DFT results

Compound & Symmetry & Case & Theory & Density of states within about 0.2 eV of the Fermi level [states/eV per atom] \\
\hline
CaNi2Ga2 & - & (100) film, about 8 Å thick & PBEsol & 0.569 \\
Y$_4$CN & Imma & (110) surface, 10.0 Å slab & PBEsol & 0.898 \\